Calculated properties

| compound | system | method | remark | result |
|---|---|---|---|---|
| TaCl4 adsorbed on Al-terminated Al3Ta(110) precovered with 4.3 I per nm² | 1.4 nm² cell | RPBE//rev-vdW-DF2 | the same calculation in rev-vdW-DF2 missed its lab check on clean surfaces; the layer rearranges into a higher form than its reference, and a lower one may exist; an adsorbed state may be short-lived | adsorption energy, with more negative values meaning stronger binding 0.88 eV |
| cyclo[CH2CH2CH2CH2CH2]* on Rh(100) | - | RPBE//rev-vdW-DF2 | the same calculation in rev-vdW-DF2 missed its lab check | adsorption energy, with more negative values meaning stronger binding 0.30 eV; energy of formation from CH4(g) and H2(g) 4.41 eV |
| MoO2F2 on the (110) surface of molybdenum precovered with 7.1 CH3 species per nm² | cell cross-section 1.12 nm^2 | r2SCAN+rVV10//rev-vdW-DF2 | the same calculation in rev-vdW-DF2 missed its lab check on clean surfaces | adsorption energy, with more negative values meaning stronger binding -3.58 eV |
| CH3CHCH2 adsorbed on Si-terminated IrSi(011) (axes b < a < c) precovered with 5.1 Cl per nm² | cell cross-section 1.57 nm^2 | rev-vdW-DF2 | this method missed its lab check on clean surfaces | adsorption energy, with more negative values meaning stronger binding -0.56 eV; ΔΔE_ads vs. clean surface (positive = weaker binding) 0.59 eV |
| adsorbed CH2CO on Ir(100) | - | rev-vdW-DF2 | this method missed its lab check | adsorption energy, with more negative values meaning stronger binding -2.39 eV; formation energy relative to CH4(g), H2O(g) and H2(g) 1.47 eV |
| ZrCpCl3 adsorbed on Si-terminated ZrSi2(021) (axes c < a < b) | - | rev-vdW-DF2 | this method missed its lab check | adsorption energy, with more negative values meaning stronger binding -1.55 eV; formation energy taking Zr(s), CH4(g), HCl(g) and H2(g) as the reference states -1.16 eV |
| WBr5/N(CH3)2-covered tetragonal WSi2(112) (Si-terminated, 3.2 N(CH3)2/nm²) | cell cross-section 1.24 nm^2 | RPBE//rev-vdW-DF2 | the same calculation in rev-vdW-DF2 missed its lab check on clean surfaces | adsorption energy, with more negative values meaning stronger binding 1.59 eV; ΔΔE_ads vs. clean surface (positive = weaker binding) 3.34 eV |
| SiMe4 adsorbed on a free monolayer of WS2 | molecular adsorption, coverage 0.72 nm⁻² | HSE06-D3//r2SCAN+rVV10 | not checked against measurements | Ead (negative values indicate attraction to the surface) -0.56 eV |
| SiH2Cl2 on 1 ML H-capped Ge(110) (one H atop each top Ge) | molecular adsorption, coverage 0.74 nm⁻² | rev-vdW-DF2//r2SCAN+rVV10 | not checked against measurements | Ead (negative values indicate attraction to the surface) -0.25 eV |
| cyclo[C(CHCH3)CHCHCHCH] adsorbed on Ru/Si-terminated CsCl-type RuSi(110) precovered with 12.3 Si per nm² | cell cross-section 0.97 nm^2 | rev-vdW-DF2 | this method missed its lab check on clean surfaces | adsorption energy, with more negative values meaning stronger binding -1.54 eV |
| SiH3Cl adsorbed on (100)-oriented CoSi with Co/Si termination after predeposition of 13.7 Si atoms/nm² | cell cross-section 1.17 nm^2 | optB88-vdW//rev-vdW-DF2 | the same calculation in rev-vdW-DF2 missed its lab check on clean surfaces | adsorption energy, with more negative values meaning stronger binding -0.43 eV |
| SiMe2Cl2 adsorbed on Si(111), with one H on each top Si atom | molecular adsorption, coverage 0.87 nm⁻² | ωB97M-V//r2SCAN+rVV10 | not checked against measurements | Ead (negative values indicate attraction to the surface) -0.35 eV |
| Al(CH2CHCH2)Cl2* on Al-terminated NiAl(100) | - | rev-vdW-DF2 | this method missed its lab check | adsorption energy, with more negative values meaning stronger binding -3.30 eV; formation energy taking Al(s), CH4(g), HCl(g) and H2(g) as the reference states -2.05 eV |
| ethanethiol on the clean Ni(100) surface | molecular adsorption, coverage 1.04 nm⁻² | rev-vdW-DF2 | the same calculation in r2SCAN+rVV10 missed its lab check; at best metastable, as a reacted form is lower in r2SCAN+rVV10 | Ead (negative values indicate attraction to the surface) -1.59 eV |
| RuCp2 adsorbed on α-cristobalite SiO2(101) with 4.9 Si-H per nm² | coverage 0.61 per nm², intact | rev-vdW-DF2//r2SCAN+rVV10 | not checked against measurements | Ead (negative values indicate attraction to the surface) -0.40 eV |
| cyclo[CH2CH2CH2CH2CH2CH2CH2CH2] adsorbed on Al/Cu-terminated θ-CuAl2(101) | - | RPBE//rev-vdW-DF2 | the same calculation in rev-vdW-DF2 missed its lab check | adsorption energy, with more negative values meaning stronger binding 0.26 eV; energy of formation from CH4(g) and H2(g) 7.06 eV |
| NH3 adsorbed on the mixed aluminum/cobalt-terminated (110) face of CoAl already covered with 3.3 iodine atoms per square nanometer | cell cross-section 0.91 nm^2 | r2SCAN+rVV10//rev-vdW-DF2 | the same calculation in rev-vdW-DF2 missed its lab check on clean surfaces; the slab's lower magnetic state isn't used | adsorption energy, with more negative values meaning stronger binding -1.23 eV; ΔΔE_ads vs. clean surface (positive = weaker binding) -0.10 eV |
| (CH3)3CNH2 adsorbed on Ru(0001) precovered with 1.9 chd per nm² | 1.59 nm² cell, chd: 1,3-cyclohexadiene | r2SCAN+rVV10//rev-vdW-DF2 | the same calculation in rev-vdW-DF2 missed its lab check on clean surfaces | adsorption energy, with more negative values meaning stronger binding -1.23 eV |
| CH3 adsorbed on Al-terminated γ-TiAl(110) precovered with 4.4 N(CH3)2 per nm² | cell cross-section 1.37 nm^2 | optB88-vdW//rev-vdW-DF2 | the same calculation in rev-vdW-DF2 missed its lab check on clean surfaces | adsorption energy, with more negative values meaning stronger binding -1.77 eV; ΔΔE_ads vs. clean surface (positive = weaker binding) 0.12 eV |
| octafluorocyclobutane adsorbed on GaN(0001), with NH2 on three in four of the top Ga atoms and NH3 on the rest | molecular adsorption, coverage 0.95 nm⁻² | RPBE-D3//r2SCAN+rVV10 | not checked against measurements; the slab has an unscreened polarization field | Ead (negative values indicate attraction to the surface) -0.22 eV |
| Ta(NtBu)(NEt2)3 adsorbed on Si0.5Ge0.5(100)-(2×1), with one Cl on each dimer atom | coverage 0.41 per nm², intact | r2SCAN+rVV10 | not checked against measurements; the gap nearly closes, so it's sensitive to the cell and method; one random arrangement of the alloy | Ead (negative values indicate attraction to the surface) -0.73 eV |
| SiH3CH3 adsorbed on the Si-terminated (10-12) face of TaSi2 after preadsorption of 7.9 CH3 species per nm² | cell cross-section 1.53 nm^2 | optB88-vdW//rev-vdW-DF2 | the same calculation in rev-vdW-DF2 missed its lab check on clean surfaces; the surface itself rearranges; the layer rearranges into a lower form than its reference; an adsorbed state may be short-lived | adsorption energy, with more negative values meaning stronger binding -0.13 eV |
| Al(CH3CH(CH2)CH3)2(iPr-amd) adsorbed on Al-terminated Ni2Al3(10-11) | iPr-amd: N,N'-diisopropylacetamidinate | rev-vdW-DF2 | this method missed its lab check; some starts fell apart, so it may be short-lived | adsorption energy, with more negative values meaning stronger binding -1.64 eV; formation energy taking Al(s), CH4(g), NH3(g) and H2(g) as the reference states 8.86 eV |
| Al(C2H5)3(ads) on (Al,Ir)-terminated IrAl(110) with CH2CHCH2(ads) already present at 2.9 nm⁻² | cell cross-section 1.02 nm^2 | rev-vdW-DF2 | this method missed its lab check on clean surfaces; an adsorbed state may be short-lived; it may split as it lands | adsorption energy, with more negative values meaning stronger binding -1.00 eV |
| AlCl3 adsorbed on Al/Rh-terminated RhAl(110) precovered with 5.9 Cl per nm² | 1.01 nm² cell | r2SCAN+rVV10//rev-vdW-DF2 | the same calculation in rev-vdW-DF2 missed its lab check on clean surfaces; an adsorbed state may be short-lived | adsorption energy, with more negative values meaning stronger binding -1.15 eV |
| atomic N adsorbed on hydroxylated monoclinic ZrO2(-111), with 2.3 terminal OH, 2.3 bridging OH and 2.3 H2O per nm² | adsorbate density 0.75 nm^-2 | ωB97M-V//r2SCAN+rVV10 | not checked against measurements; at best metastable, as a reacted form is lower in r2SCAN+rVV10; a bond of the surface opens | Ead (negative values indicate attraction to the surface) -1.34 eV; energy of adsorption from half an isolated N2 molecule 3.67 eV |
| HF adsorbed on Si-terminated Mo3Si(110) precovered with 14.8 F per nm² | cell cross-section 1.35 nm^2 | rev-vdW-DF2 | this method missed its lab check on clean surfaces; the surface itself rearranges; the layer rearranges into a lower form than its reference; may include a further rebuilding of the surface | adsorption energy, with more negative values meaning stronger binding -0.22 eV; ΔΔE_ads vs. clean surface (positive = weaker binding) 0.02 eV |
| NH2/GaAs(100)-(2×2), As dimers with one H apiece | molecular adsorption, coverage 0.78 nm⁻² | rev-vdW-DF2//r2SCAN+rVV10 | not checked against measurements; a self-trapped state could be lower; the gap nearly closes, so it's sensitive to the cell and method; at best metastable, as a reacted form is lower in r2SCAN+rVV10 | Ead (negative values indicate attraction to the surface) -1.45 eV |
| TaCl5 adsorbed on the bare (100) facet of Cu | molecular adsorption, coverage 0.99 nm⁻² | vdW-DF2 | the same calculation in r2SCAN+rVV10 missed its lab check | Ead (negative values indicate attraction to the surface) -0.64 eV |
| EtOH adsorbed on AlN(10-10), with one OH on each top Al and one H on each top N | molecular adsorption, coverage 1.08 nm⁻² | RPBE-D3//r2SCAN+rVV10 | not checked against measurements; the surface is metastable, as it has a lower form | Ead (negative values indicate attraction to the surface) -0.60 eV |
| tetrakis(dimethylamino)hafnium on a pristine ZrN(100) surface | molecular adsorption, coverage 0.73 nm⁻² | vdW-DF2 | the same calculation in r2SCAN+rVV10 missed its lab check | Ead (negative values indicate attraction to the surface) -2.32 eV |
| 2,2,6,6-tetramethyl-3,5-heptanedione (enol) adsorbed on hydroxylated anatase TiO2(001), with 4.7 terminal OH per nm² | molecular adsorption, coverage 0.39 nm⁻² | r2SCAN+rVV10 | not checked against measurements; the real surface's reconstruction is left out | Ead (negative values indicate attraction to the surface) -1.12 eV |